Al on Mo's site in a stack of amorphous Al2O3 between Mo(110) electrodes, electrode plane in contact with the oxide, interface 1, first shell of 3 Al + 10 Mo, defect coverage 8.9×10¹³ cm⁻²
functional: r²SCAN
remark: one site in one model
closest-neighbor bond length of the Al atom, to Mo: 2.71 Å
Bader partial charge of Al: 0.84 e